DFT results

HfO2, (001) thin film, roughly 8 Å in thickness, outermost Hf sites occupied by W by HSE06@PBE => IP 4.33 eV
zinc blende GaP, (110) surface, 11.5-Å-thick slab by DFT-LDA => calculated energy gap 0.97 eV; vs expt.: bulk GaP (zincblende, F-43m): band gap = 2.25 eV (300 K)